DFT results

- amorphous Si$_3$N$_4$ surface with 4.3 NH$_2$ nm⁻² and 4.3 NH nm⁻², inhibitor layer of phenol (bound by phenol → C6H5O* + H*, opening a bond of the surface), lateral cell area: 1.16 nm²: rev-vdW-DF2//r2SCAN+rVV10 (remark: r2SCAN+rVV10 missed its lab check on layers' densities and losses; one patch of a glass that a learned potential made; sensitive to the site; the slab has a lower form) saturation coverage, until sites run out or further molecules gain over 0.6 eV less than the first 1.7 molecules per nm²
- a free-standing (-111) film of 3 cation layers cut from monoclinic (P21/c) ZrO2, in-plane lattice relaxed, with areas as cut, bare: r2SCAN+rVV10 (remark: not checked against measurements) effective coordination number in cation layer 1 from the surface, averaged over both faces 5.9, effective coordination number in cation layer 2 from the surface, averaged over both faces 6.8
- calcium disilicide (R$\bar{3}$m), Si lattice sites left vacant at random, defect-to-lattice-site ratio 6.1:100, corresponding to 9% of the silicon positions: PBEsol typical nearest-neighbour Ca–Ca separation 3.78 Å, typical separation of Ca from its nearest Si neighbour 2.95 Å, typical nearest-neighbour Si–Si separation 2.37 Å
- gas-phase dissociation RhCp(CO)(PMe3) → RhCp(PMe3) + CO: B2GP-PLYP-D3(BJ)//ωB97X-D3(BJ) (remark: not checked against measurements; a ground state's spin is unsure) bond dissociation energy (BDE) at 0 K 3.04 eV
- Σ3 (112) symmetric tilt grain boundary about the [1$\bar{1}$0] axis in CsCl-type NiAl, with Ag substituting for Al, solute concentration per unit boundary area: 2.49 nm⁻²: PBEsol + Landauer transport (remark: the same calculation in r2SCAN missed its lab check on pure metals' clean boundaries; may not be converged) segregation-induced change in GB specific resistance 0.043 fΩ m², AR 0.324 fΩ m², average probability of electron reflection 25.4 %, ballistic Landauer conductance per unit area 0.7836 ×10¹⁵ S/m²
- nickel monosilicide (Pnma), freestanding 0.84 nm thick membrane with (001) surface orientation, made, 12 atomic layers, Si termination top and bottom, bulk-truncated d$_{12}$(Si–Ni) = 0.59 Å, ordered F adatoms (5.9 nm⁻²) on the top face only, 300 K, I ∥ [100]: PBEsol on rescaled r2SCAN geometries (remark: not checked against measurements) ballistic Landauer conductance per unit width at μ − E$_F$ = -0.2 eV 4.44 G₀/nm, ballistic Landauer conductance per unit width at μ − E$_F$ = -0.1 eV 4.86 G₀/nm, ballistic Landauer conductance per unit width at μ − E$_F$ = +0.1 eV 3.81 G₀/nm, ballistic Landauer conductance per unit width at μ − E$_F$ = +0.2 eV 4.13 G₀/nm
- disilicon dinitride oxide (Cmc2$_1$), vacancy–O complex (V$_\text{Si}$–O$_\text{N}$), charge 0, spin 1/2, about C1 symmetry, nucleus: N with 1 N at 1.39 Å and 2 Si at 1.79 to 1.89 Å, 1.39 Å from the atom with the most spin: HSE06 ¹⁴N HFC principal value A$_{ii}$ (lowest in magnitude) -3.31 MHz, intermediate-magnitude principal value of the ¹⁴N hyperfine tensor -3.65 MHz, principal ¹⁴N hyperfine coupling constant of largest magnitude 50.3 MHz, core spin-polarisation contribution to the ¹⁴N Fermi contact term -17.4 MHz
- reaction Zr(N(CH3)2)4* + H* → Zr(N(CH3)2)3* + HN(CH3)2* on Si-terminated ZrSi2(021) (axes c < a < b): harmonic transition-state theory on optB88-vdW//rev-vdW-DF2 (remark: the same calculation in rev-vdW-DF2 missed its lab check on barriers; the saddle is only one stage's, and another may be higher; a much lower path may exist; DFT didn't follow the whole path) log10 of the forward rate constant in s⁻¹ at 200 °C, per site at unit coverages 0.2, log10 of the forward rate constant in s⁻¹ at 300 °C, per site at unit coverages 2.7, log10 of the forward rate constant in s⁻¹ at 400 °C, per site at unit coverages 4.4, log10 of the backward rate constant in site⁻¹ s⁻¹ at 300 °C and unit coverages 3.1
- zinc-blende gallium arsenide, S substitutional on As (S$_\text{As}$): HSE06 + a hydrogenic model with r2SCAN's band mass (remark: spin-orbit coupling matters here, and is left out; this method missed its lab check) (+/0) level relative to the valence band maximum 1.36 eV, (+/0) level's depth below the conduction band minimum 0.00 eV [measured: GaAs (F-43m): defect level below the conduction band 0.006 eV (for S, simple donor), defect level below the conduction band 6.1 meV, or 0.0061 eV (for S, shallow donor)]
- 3C-silicon carbide (F$\bar{4}$3m), interstitial P atom (P$_\text{i}$): DD-RSH-CAM nearest-neighbor P-C distance (charge state +5) 1.75 Å, nearest-neighbor P-C distance (charge state +2) 1.75 Å, nearest-neighbor P-C distance (charge state +1) 1.74 Å, nearest-neighbor P-C distance (charge state 0) 1.74 Å, nearest-neighbor P-C distance (charge state -1) 1.77 Å
- H_i defect in amorphous In-Ga-Zn oxide, cation ratio In:Ga:Zn = 5:1:3, charge state q = -1, hydroxyl with r(O–In) = 2.25, 2.27, 2.34 Å and r(H···O) = 1.72 Å to the next O: r2SCAN (remark: a learned potential made the glass; this method's wavenumbers just missed their lab check) harmonic O-H stretching frequency 3301 1/cm, R_O-H 0.986 Å, Q$_B$(H) 0.59 e
- amorphous phase of InGaZnO$_4$ (3 K/ps quench), O atom (bonded to 1 In, 1 Ga and 2 Zn; 2.78 Å from the defect) at an O vacancy holding one H (charge -1; as H on metal; the missing O was bonded to 3 Ga; nearest metals Ga at 1.9 Å, Ga at 2.4 Å, Ga at 2.5 Å, Ga at 2.7 Å and Zn at 3.4 Å): r2SCAN (remark: not checked against measurements; a learned potential made the glass; it may ionize in a larger cell; metals trap two of the electrons, and in HSE06 such forms are almost never as stable as charge +1; without the cell's charged background, about 0.2 eV higher per unit of positive charge; with the core hole its sign may differ) O 1s BE shift (initial state only) vs. mean O BE of the defect-free film 0.43 eV, ΔE$_B$(O 1s, initial state) with respect to the same site in the defect-free cell 0.27 eV
- amorphous mixed oxide of indium, gallium and zinc in the atomic proportions 2:1:2, In atom (bonded to 4 O; to 5 O without the defect; 2.49 Å from the defect) at an O vacancy holding two H (charge +2; as one H on metal and a hydroxyl; the missing O was bonded to 3 In and 1 Ga; nearest metals Ga at 1.8 Å, In at 2.3 Å, In at 2.5 Å, In at 2.5 Å and Ga at 3.6 Å): r2SCAN (remark: such values missed their lab check, which had only other elements; a learned potential made the glass; the sign means little, as η is near 1) QCC C_Q for In-115 -252 MHz, quadrupolar asymmetry parameter η$_Q$ 0.94
- the gas-phase dissociative electron attachment e⁻ + Si(OH)(OEt)2 → Si(OEt)2⁻ + OH: B2GP-PLYP-D3(BJ)//ωB97X-D3(BJ) (remark: not checked against measurements) thermochemical threshold E$_{th}$(0 K) 3.65 eV
- an isolated pair of neutral N and Ca atoms, lowest electronic state found, positive if the Ca end is positive: scalar-relativistic r2SCAN dipole at 1.5 Å internuclear separation 6.11 D, dipole at 1.6 Å internuclear separation 7.11 D, dipole at 1.8 Å internuclear separation 8.86 D
- gas-phase reaction SnH3(NHtBu) → SnH2 + tBuNH2: ωB97M(2)//PBE0-D3(BJ) (remark: not checked against measurements) ΔH‡_298K for a single step 198.1 kJ/mol
- gas-phase reaction TiCp(NEtMe)3 → TiCp(NEtMe)2 + NEtMe: a collision-limit estimate on ωB97M(2)//PBE0-D3(BJ) (remark: not checked against measurements) log10 of the upper-bound first-order rate constant (s⁻¹) in the high-pressure limit at 200 °C -11.3, log10 of the upper-bound first-order rate constant (s⁻¹) in the high-pressure limit at 300 °C -5.7, log10 of the upper-bound first-order rate constant (s⁻¹) in the high-pressure limit at 400 °C -1.8
- Sb–Lu pair (neutral atoms, isolated), lowest-energy state found, classical scattering from the repulsive branch, as a function of c.m. collision energy: scalar-relativistic ωB97M-V (remark: not checked against measurements) diffusion cross section at 100 eV 5.61 Å², diffusion cross section at 300 eV 3.58 Å², diffusion cross section at 1000 eV 2.03 Å², diffusion cross section at 3000 eV 1.14 Å²
- L12 scandium trialuminide (Pm$\bar{3}$m), Li substitutional on Sc (Li$_\text{Sc}$): PBEsol (remark: not checked against measurements) ΔE$_f$ at a hydrostatic volume change ΔV/V$_0$ = -1.5% -19 meV, ΔE$_f$ at a hydrostatic volume change ΔV/V$_0$ = +1.5% 16 meV, change in defect formation energy at -2% biaxial strain in the (001) plane -55 meV, change in defect formation energy at +2% biaxial strain in the (001) plane 20 meV, ΔE$_f$ at -1% strain under uniaxial stress along [100] -9 meV, ΔE$_f$ at +1% strain under uniaxial stress along [100] 5 meV
- the reaction BHN(C(CH3)(NCH3))(CH3)* → BN(C(CH3)(NCH3))(CH3)* + H* on Co(0001): r2SCAN+rVV10//rev-vdW-DF2 (remark: not checked against measurements) energy change of the surface reaction, each species adsorbed on its own -0.55 eV
- diamond-cubic Ge (Fd-3m), Ga on Ge's site, charge -1, no free-carrier scattering, 1e20 defects/cm³: PBEsol (partly with r2SCAN force constants) + T-matrix and Boltzmann transport (remark: the same calculation in r2SCAN missed its lab check on dopants that give free carriers; the host's gap nearly or wholly closes in this functional) lattice thermal conductivity κ$_L$ at 200 K 73.0 W m-1 K-1, lattice thermal conductivity κ$_L$ at 400 K 34.4 W m-1 K-1, lattice thermal conductivity κ$_L$ at 600 K 21.7 W m-1 K-1
- Ni2TaAl (Fm-3m): RPBE (remark: the lattice has imaginary phonons at 295 K in one or more functionals) a-axis lattice constant 6.029 Å [measured: a = 5.949 Å (Cu2MnAl type)]
- atom of fluorine bound to the aluminum-terminated (100) face of RuAl already covered with 7.4 carbon atoms per square nanometer, simulation cell of 1.07 nm² in the surface plane: rev-vdW-DF2 (remark: the surface itself rearranges; the layer rearranges into a lower form than its reference; the layer has a lower arrangement that the search missed; the search may have missed a lower arrangement of the layer) net charge of the adsorbed species by Bader analysis -0.92 e, work function change upon adsorption, ΔΦ 0.27 eV, upper end of the adsorbate's harmonic vibrational spectrum 544 1/cm
- bixbyite indium oxide (Ia$\bar{3}$), Ga substitutional on In (Ga$_\text{In}$), In site, CN = 6 (O), d$_{avg}$ = 2.18 Å, M = 1 μB (q = +1), 0 μB (q = 0): DD-r2SCAN + one-dimensional multiphonon theory with HSE06 coupling (remark: the host also self-traps holes; from an extrapolated curve; such values missed their lab check badly, and real capture can be far faster) direct multiphonon hole capture cross-section at 300 K, charge state 0 4.7e-15 cm²
- one Rh adatom on free-standing monolayer 1H-MoS$_2$ with one Mo replaced by Nb, adsorption configuration, supercell of 81 atoms excluding the adatom: r2SCAN+rVV10 top filled electronic level, measured from the vacuum level on the side where the atom sits -5.55 eV, lowest unoccupied molecular orbital (LUMO) energy with respect to the vacuum on the atom's side of the sheet -4.88 eV
- θ-alumina (C2/m), vacancy on the O sublattice (V$_\text{O}$), charge +1, spin 1/2, on the O site with 3 Al at a mean 1.83 Å, about Cs symmetry, nucleus: O with 4 Al at 1.84 to 1.99 Å, 4.19 Å from the atom with the most spin: HSE06 (remark: this charge is never the stable one) Fermi contact hyperfine coupling a$_{iso}$ of ¹⁷O -22.6 MHz, ¹⁷O axial hyperfine parameter b with A∥ = a + 2b -3.25 MHz, quadrupolar coupling constant χ of oxygen-17 -1.80 MHz, electric field gradient asymmetry parameter 0.83, local spin population from Voronoi analysis 0.025 electrons, N$_s$↑ − N$_s$↓ in the atom's PAW sphere 0.003 electrons
- the aqueous cleavage of the Si-O bond of SiF3-OSO2OH (a cluster model of SiO2 in sulfuric acid) by OH⁻, 3 further explicit waters, etchant at 1 mol/L, associative path: PBE0-D3(BJ)/SMD//B3LYP-D4 (remark: this method missed its lab check) Gibbs free energy of association of the separated reactants into the reactant complex at 25 °C -132.1 kJ/mol, G(first intermediate, adduct) − G(separated reactants) at 25 °C -164.9 kJ/mol, ΔG of TS2 vs. separated reactants (H transfer, 25 °C) -153.9 kJ/mol, ΔG(IM2) relative to isolated reactants (adduct, T = 25 °C) -176.2 kJ/mol, free energy of the third transition state (Si-O bond breaking) with respect to the isolated reactants at 25 °C -156.3 kJ/mol, free energy of the product complex with respect to the isolated reactants at 25 °C -179.5 kJ/mol
- AlHMe2 adsorbed on α-quartz SiO2(0001) with 9.7 geminal silanols per nm², not dissociated, surface concentration 0.70E14 cm-2: HSE06-D3//r2SCAN+rVV10 (remark: the same calculation in r2SCAN+rVV10 missed its lab check; counts from the monomer, though the vapour can be largely dimers) adsorption energy (negative if bound) -1.22 eV
- amorphous mixed oxide of indium, gallium and zinc in the atomic proportions 1:4:1, Ga atom (with a share of the trapped electrons; neighbours O at 1.94, 2.01, 2.06 and 2.10 Å; nearest metal Ga at 2.44 Å; 1.48 Å from the defect) at an O vacancy holding one H (charge -1; as H on metal; the missing O was bonded to 3 Ga; nearest metals Ga at 1.5 Å, Ga at 1.6 Å, Ga at 2.1 Å, Ga at 2.7 Å and Ga at 3.4 Å): r2SCAN (remark: not checked against measurements; a learned potential made the glass; metals trap two of the electrons, and in HSE06 such forms are almost never as stable as charge +1; without the cell's charged background, about 0.2 eV higher per unit of positive charge; with the core hole its sign may differ) Ga 1s BE shift (initial state only) vs. mean Ga BE of the defect-free film -0.24 eV, ΔE$_B$(Ga 1s, initial state) with respect to the same site in the defect-free cell 0.10 eV
- hafnium oxide (Pca2$_1$), F–F complex (F$_\text{O}$–F$_\text{O}$), energetically preferred configuration in each charge state: r2SCAN (remark: not checked against measurements) Ω$_{rel}$ at q = 0 2.1 Å^3, formation energy sensitivity to equibiaxial tensile strain in the (001) plane for the defect with charge 0, ∂E$_{form}$/∂ε 14 meV/%, dE_f/dε (uniaxial stress ∥ [100], tensile ε > 0, q = 0) 3 meV/%
- dissociation of [Pd(OH)$_3$(H$_2$O)$_3$]⁺ into [Pd(OH)$_4$(H$_2$O)$_2$] and H⁺ in aqueous solution: ωB97M-V/SMD//B3LYP-D4 with 12 explicit outer waters (remark: this method missed its lab check; the method's mean absolute error on like measurements is 1.6 log units) acid dissociation constant (pKa) at 25 °C 3.9, standard Gibbs free energy change for the reaction at 25 °C 22.4 kJ/mol
- first intermediate in the aqueous cleavage of the Si-O bond of Si(NHSiH3)2(OH)-OSiH3 (a cluster model of silicon oxynitride) by HF with H3O⁺, 3 further explicit waters, etchant at 1 mol/L, its parts already together, associative path; at this point: adduct: ωB97M-V/SMD//B3LYP-D4 Wiberg bond order between the central Si and the leaving O 0.67, IAO-derived charge of the silicon center 1.84 e, IAO-derived partial atomic charge on the O being displaced -1.01 e, WBI of the newly formed Si–F bond 0.47